Calculated properties

1. Cd<sub>3</sub>Zn<sub>2</sub>Se<sub>2</sub>Te<sub>3</sub>(010) surface [Imm2, No. 44], 8.7 Å film: HSE06 hybrid DFT electron affinity 3.68 eV
2. BeZn<sub>3</sub>Se<sub>4</sub>(11-20) surface [R3m, No. 160], 9.7 Å film: vdW-DF3-opt1 electron affinity 3.96 eV
3. Tl<sub>2</sub>MnSnCl<sub>6</sub>(11-20) surface [R-3, No. 148], 7.4 Å film: r2SCAN meta-GGA (remark: not the ground state) electron affinity 3.32 eV
4. CaSb<sub>2</sub>O<sub>4</sub> [C2/m, No. 12], 2D sheet, 2 layers: HISS electron affinity 1.79 eV
5. ZrW<sub>2</sub>O<sub>8</sub>, 2D sheet: HSE12s electron affinity 4.94 eV
6. Hf<sub>2</sub>VSnS<sub>8</sub> [P2/m, No. 10], 2D sheet, 2 layers: r²SCAN+D3(BJ) electron affinity 6.30 eV
7. PbSnS<sub>2</sub> [P2<sub>1</sub>/c, No. 14], 2D sheet, 1 layer: DFT-LDA electron affinity 3.27 eV
8. FeTa2O6 [C2/m], (010) surface, 3.8 Å film: HSE06 hybrid DFT electron affinity 3.31 eV
9. Sc<sub>2</sub>Te<sub>3</sub>(10-10) surface [R-3, No. 148], 8.1 Å film: DFT-LDA electron affinity 4.81 eV
10. KCNSe [P21/c], (010) surface, 7.5 Å film: BEEF-vdW electron affinity 2.29 eV
11. AuGaSe<sub>2</sub>(010) surface [Pna2<sub>1</sub>, No. 33], 8.5 Å film: v2-sregTM electron affinity 3.65 eV
12. tetragonal CsSrCl<sub>3</sub>(100) surface, 7.8 Å film: r²SCAN+D3(BJ) electron affinity 1.44 eV
13. AuBiO<sub>2</sub>(001) surface [P2<sub>1</sub>/m, No. 11], 11.8 Å film: HISS electron affinity 2.92 eV
14. BaPbCl4 [P4/mmm], (101) surface, 12.2 Å film: v2-sregTM electron affinity 3.68 eV
15. AsSe2 [C2/m], sheet, 2 layers: HSE12s electron affinity 4.10 eV
16. D4 AgSbTe<sub>2</sub>(110) surface, 12.0 Å film: DFT-LDA electron affinity 4.37 eV
17. ZrTaN<sub>3</sub>(001) surface [Pnma, No. 62], 12.0 Å film: HSE06 hybrid DFT electron affinity 4.53 eV
18. BaGaAlTe4, (100) film, about 8 Å thick (on the ordered crystal's own axes): r2SCAN meta-GGA electron affinity 3.72 eV
19. PtSSe [C2/m, No. 12], 2D sheet, 4 layers: r²SCAN+D3(BJ) electron affinity 4.83 eV
20. KScS<sub>2</sub>(11-20) surface [R-3m, No. 166], 5.7 Å film: HISS electron affinity 2.15 eV
21. ZnSiO<sub>3</sub>(010) surface [Pnc2, No. 30], 3.6 Å film: HISS electron affinity 2.84 eV
22. Sc<sub>2</sub>PBi(11-20) surface [R-3m, No. 166], 3.8 Å film: BEEF-vdW electron affinity 4.17 eV
23. Rb<sub>2</sub>TiCl<sub>4</sub>Br<sub>2</sub>(100) surface [I4/mmm, No. 139], 10.7 Å film: HISS electron affinity 4.31 eV
24. CdGeN2, (010) film, about 14 Å thick (on the ordered crystal's own axes), with Mg for the outermost Cd: HSE06 hybrid DFT electron affinity 3.93 eV